Simulation summary

Q: What does DFT-PBEsol give for Co2NBr (P-4m2, no. 115) (fixed Co2NCl cell) (remark: doubtful)?
A: The average DOS within approximately ±0.2 eV of the Fermi level is 0.466 states/eV per atom.

Task: estimate the MS2 result for LiMgNdHg (F-43m, no. 216) (remark: not the ground state).
Answer: E_form -0.17 eV atom⁻¹